Within B2GP-PLYP-D3(BJ)//ωB97X-D3(BJ), the reaction MoSF₄(g) → MoSF₃(g) + F(g) (remark: not checked against measurements) is found to have a bond dissociation energy D_0 of 4.59 eV.

the reaction NH₂Cl(g) → NH₂(g) + Cl(g) was studied in PBE0-D3(BJ)//ωB97X-D3(BJ) (remark: not checked against measurements), where its bond dissociation energy D_0 equals 2.56 eV.

Within ωB97M-V//ωB97X-D3(BJ), the reaction BFI₂(g) → BFI(g) + I(g) (remark: not checked against measurements) is found to have a bond dissociation energy D_0 of 3.38 eV.

Within PBE0-D3(BJ)//ωB97X-D3(BJ), the gas-phase dissociation Sn(NMe2)3 → Sn(NMe2)2 + NMe2 (remark: not checked against measurements) is found to have a bond dissociation energy D_0 of 0.81 eV.

the gas-phase dissociation CF3CF2CH3 → CH3CF2CF2 + F (parent molecule: 1,1,1,2,2-pentafluoropropane) was studied in ωB97M-V//ωB97X-D3(BJ) (remark: not checked against measurements), where its bond dissociation energy D_0 equals 5.42 eV.

Within PBE0-D3(BJ)//ωB97X-D3(BJ), the reaction AlH(SiH₃)(g) → Al(SiH₃)(g) + H(g) (remark: not checked against measurements) is found to have a bond dissociation energy D_0 of 2.20 eV.

the reaction GeF(NH₂)₂(g) → Ge(NH₂)₂(g) + F(g) was studied in r2SCAN-D4//ωB97X-D3(BJ) (remark: not checked against measurements), where its bond dissociation energy D_0 equals 3.44 eV.

Within B2GP-PLYP-D3(BJ)//ωB97X-D3(BJ), the gas-phase dissociation C2F3I → C2F3 + I (parent molecule: trifluoroiodoethylene) (remark: not checked against measurements) is found to have a bond dissociation energy D_0 of 2.88 eV.

Within r2SCAN-D4//ωB97X-D3(BJ), the gas-phase dissociation ZnEt(NH2) → Zn(NH2) + C2H5 (remark: not checked against measurements) is found to have a bond dissociation energy D_0 of 2.73 eV.

the gas-phase dissociation RuCp(allyl)(CO) → RuCp(allyl) + CO was studied in r2SCAN-D4//ωB97X-D3(BJ) (remark: not checked against measurements), where its bond dissociation energy D_0 equals 2.39 eV.

Within ωB97M-V//ωB97X-D3(BJ), the gas-phase dissociation InMe3(NMe3) → InMe3 + NMe3 (remark: not checked against measurements) is found to have a bond dissociation energy D_0 of 0.84 eV.

the gas-phase dissociation BCl3(NH3) → BCl3 + NH3 was studied in B2GP-PLYP-D3(BJ)//ωB97X-D3(BJ) (remark: not checked against measurements), where its bond dissociation energy D_0 equals 0.97 eV.

the gas-phase dissociation Ir(iPr-amd)(CO) → Ir(CO) + iPr-amd (iPr-amd: N,N'-diisopropylacetamidinato) was studied in ωB97M-V//ωB97X-D3(BJ) (remark: not checked against measurements), where its bond dissociation energy D_0 equals 3.60 eV.

Within r2SCAN-D4//ωB97X-D3(BJ), the gas-phase dissociation Nb(OEt)4 → Nb(OEt)3 + OEt (remark: not checked against measurements; a structure keeps a stray imaginary mode) is found to have a bond dissociation energy D_0 of 3.94 eV.

Within CCSD(T)//ωB97X-D3(BJ), the gas-phase dissociation LiCp → Li + Cp (remark: not checked against measurements) is found to have a bond dissociation energy D_0 of 3.69 eV.

Within CCSD(T)//ωB97X-D3(BJ), the gas-phase dissociation Mo(NCMe) → Mo + MeCN (NCMe: acetonitrile) (remark: not checked against measurements) is found to have a bond dissociation energy D_0 of 0.61 eV.

the gas-phase dissociation SiH2(OMe2) → SiH2 + Me2O was studied in B2GP-PLYP-D3(BJ)//ωB97X-D3(BJ) (remark: not checked against measurements), where its bond dissociation energy D_0 equals 0.84 eV.

the reaction InF₂(NH₂)(g) → InF(NH₂)(g) + F(g) was studied in ωB97M-V//ωB97X-D3(BJ) (remark: not checked against measurements), where its bond dissociation energy D_0 equals 4.64 eV.

bond scission in a free Sn(OH) molecule yielding Sn and OH was studied in ωB97M-V//ωB97X-D3(BJ) (remark: not checked against measurements; an atom's spin-orbit lowering may be too small), where its bond dissociation energy D_0 equals 3.71 eV.

the reaction CoH(CO)₄(g) → Co(CO)₄(g) + H(g) was studied in r2SCAN-D4//ωB97X-D3(BJ) (remark: not checked against measurements; the double hybrid and the other functionals disagree), where its bond dissociation energy D_0 equals 2.68 eV.

Within PBE0-D3(BJ)//ωB97X-D3(BJ), the gas-phase dissociation ZnEt(OEt) → ZnEt + OEt (remark: not checked against measurements; a structure keeps a stray imaginary mode) is found to have a bond dissociation energy D_0 of 3.44 eV.

the gas-phase dissociation NMe2Pr → nPr + NMe2 (parent molecule: N,N-dimethylpropylamine) was studied in ωB97M-V//ωB97X-D3(BJ) (remark: not checked against measurements), where its bond dissociation energy D_0 equals 3.27 eV.

the gas-phase dissociation FeCpCl(CO)2 → FeCl(CO)2 + Cp was studied in ωB97M-V//ωB97X-D3(BJ) (remark: not checked against measurements; a ground state's spin is unsure), where its bond dissociation energy D_0 equals 2.63 eV.

the reaction SiFClBr(g) → SiFCl(g) + Br(g) was studied in r2SCAN-D4//ωB97X-D3(BJ) (remark: not checked against measurements), where its bond dissociation energy D_0 equals 2.41 eV.

Within ωB97M-V//ωB97X-D3(BJ), the gas-phase dissociation IrCp(C2Me2) → IrCp + MeC≡CMe (C2Me2: 2-butyne) (remark: not checked against measurements) is found to have a bond dissociation energy D_0 of 4.22 eV.

Within r2SCAN-D4//ωB97X-D3(BJ), bond scission in a free Ag(C₂H₄) molecule yielding Ag and C₂H₄ (remark: not checked against measurements) is found to have a bond dissociation energy D_0 of 0.18 eV.

Within CCSD(T)//ωB97X-D3(BJ), the reaction MoSF₂(g) → MoF₂(g) + S(g) (remark: not checked against measurements; some of this molecule's thresholds have a large triples correction) is found to have a bond dissociation energy D_0 of 4.70 eV.

the gas-phase dissociation IrH(chd) → Ir(chd) + H (chd: 1,3-cyclohexadiene) was studied in PBE0-D3(BJ)//ωB97X-D3(BJ) (remark: not checked against measurements), where its bond dissociation energy D_0 equals 3.70 eV.

the gas-phase dissociation MoCl3(OiPr) → MoCl3 + OiPr was studied in B2GP-PLYP-D3(BJ)//ωB97X-D3(BJ) (remark: not checked against measurements), where its bond dissociation energy D_0 equals 3.63 eV.

Within B2GP-PLYP-D3(BJ)//ωB97X-D3(BJ), the gas-phase dissociation In(MeCp)Me2 → InMe2 + MeCp (remark: not checked against measurements) is found to have a bond dissociation energy D_0 of 2.62 eV.

the gas-phase dissociation Te(SiMe3)2 → Te(SiMe3) + SiMe3 was studied in ωB97M-V//ωB97X-D3(BJ) (remark: not checked against measurements), where its bond dissociation energy D_0 equals 2.98 eV.

the reaction FNO(g) → NF(g) + O(g) was studied in r2SCAN-D4//ωB97X-D3(BJ) (remark: not checked against measurements), where its bond dissociation energy D_0 equals 5.75 eV.